Simulation summary

m-ZrO2, Ta_Zr–Cl_O complex, charge 0, spin 1, on the O site with 3 Zr at a mean 2.09 Å, about C1 symmetry, nucleus: Zr with 7 O at 2.05 to 2.28 Å, 3.19 Å from the atom with the most spin | PBEsol on HSE06 geometries (remark: not checked against measurements; the sign means little, as η is near 1) | CQ(⁹¹Zr) -10.0 MHz